{"compound": "Sr7PoBr12", "space_group": "R-3, No. 148", "method": "r²SCAN+rVV10", "mean Bader charge (Sr) [e]": 1.58, "mean Bader charge (Po) [e]": -1.39, "mean Bader charge (Br) [e]": -0.80}
{"compound": "AgBi4S7", "space_group": "Cm, No. 8", "method": "r²SCAN+rVV10", "mean Bader charge (Ag) [e]": 0.57, "mean Bader charge (Bi) [e]": 1.36, "mean Bader charge (S) [e]": -0.86}